DFT results

[DFT-PBEsol] AlMo3 (Pm-3n), randomly placed Al atoms on Mo sites, 6.2 defects per 100 lattice sites, i.e. 8% of the Mo sublattice: closest Al···Al contact = 2.49 Å, smallest separation between any aluminum atom and its nearest molybdenum neighbour = 2.46 Å, closest Mo···Mo contact = 2.31 Å
[DFT-PBEsol] AlCu (C2/m), randomly placed Al vacancies, 6.0 defects per 100 lattice sites, i.e. 12% of the Al sublattice: closest Al···Al contact = 2.66 Å, smallest separation between any aluminum atom and its nearest copper neighbour = 2.33 Å, closest Cu···Cu contact = 2.43 Å
[DFT-PBEsol] titanium aluminide (TiAl) (P4/mmm), randomly placed Al vacancies, 5.9 defects per 100 lattice sites, i.e. 12% of the Al sublattice: closest Al···Al contact = 2.69 Å, smallest separation between any aluminum atom and its nearest titanium neighbour = 2.69 Å, closest Ti···Ti contact = 2.72 Å